First-principles data

1. NiPSe3 (nickel phosphorus triselenide) (space group R3), +1.5% isotropic strain within the (0001) plane: r2SCAN+rVV10 mean electron mass 1.38 electron masses
2. ordered Ga1.5Al0.5O3 (space group Cm), -0.75% strain applied along the [001] axis: GGA-PBE mean electron mass 0.26 electron masses
3. TiMoN2O2 (space group C2/m), -0.5% isotropic strain within the (010) plane: GGA-PBEsol mean electron mass 0.94 electron masses
4. Pb2CaI6 (space group P3m1), +1.5% biaxial (0001) strain at constant perpendicular cell length: DFT-LDA mean electron mass 0.32 electron masses
5. Cd3Zn3SSe5 (space group P3m1): LAK mean electron mass 0.15 electron masses
6. CaCuF4 (space group I4/mcm): GGA-PBEsol mean electron mass 2.60 electron masses
7. SnGe2O6 (space group C222): mBJ mean electron mass 0.51 electron masses
8. GaAlS3 (space group Cc), +0.75% isotropic strain within the (001) plane: GLLB-SC mean electron mass 0.40 electron masses